K₅Ni₂F₁₂ (R3m) / r²SCAN+U / E_f: -2.5 eV/atom
(SOCl₂)(PO₂Cl₃) (P1) / r²SCAN+D4 / E_f: -0.9 eV/atom
NaMgCoH6 (F-43m) / GGA-PBE / E_f: -0.2 eV/atom
NaCoSnO₄ (P2₁/c) / r²SCAN / E_f: -1.7 eV/atom